Computed values

low-density a-InGaZnO4 (ρ = 5.24 g/cm³), O atom (bonded to 1 In and 2 Ga; 3.73 Å from the defect) at an O vacancy (charge 0; the missing O was bonded to 1 In, 1 Ga and 2 Zn; nearest metals Ga at 1.5 Å, In at 1.9 Å, Zn at 2.4 Å, Zn at 2.5 Å and Zn at 3.6 Å) by r2SCAN (remark: such values missed their lab check; a learned potential made the glass) => ¹⁷O quadrupolar coupling constant C_Q 3.39 MHz, EFG tensor asymmetry 0.50